DFT results

revPBE run on AuScO2 [P63/mmc], +1.5% biaxial strain in the (0001) plane finished: calculated VBM–CBM gap = 1.94 eV
DFT-PBE run on HfSi4C5 [R3m] finished: calculated VBM–CBM gap = 1.05 eV
DFT (r2SCAN) run on NbTaC2 [R-3m], on the lattice of HfTaC2 finished: calculated VBM–CBM gap = 0.00 eV
TPSS run on Ga4PbSi [R3m], +1% uniaxial strain along [0001] finished: calculated VBM–CBM gap = 0.00 eV
hybrid DFT (HSE06) run on Na4FeO3 [Cc] finished: calculated VBM–CBM gap = 1.90 eV
DFT-PBE run on LaYGa2S6 [P4/mmm] finished: calculated VBM–CBM gap = 0.00 eV
WC run on Y2ScAlN4 [I4/mmm] finished: calculated VBM–CBM gap = 0.40 eV
DFT (LDA) run on TlPbI2Br [P4/mmm] finished: calculated VBM–CBM gap = 0.86 eV
GW (G0W0 from PBE) run on LaAlP2 [P3m1] finished: calculated VBM–CBM gap = 1.09 eV
TPSS run on Cu2AgSn [Fm-3m] finished: calculated VBM–CBM gap = 0.00 eV
r2SCAN+D3(BJ) run on Mg2SSe [P3m1] finished: calculated VBM–CBM gap = 3.61 eV
HSEsol run on ordered Cd0.5Zn0.5O [P3m1], +1.5% biaxial strain in the (0001) plane finished: calculated VBM–CBM gap = 1.35 eV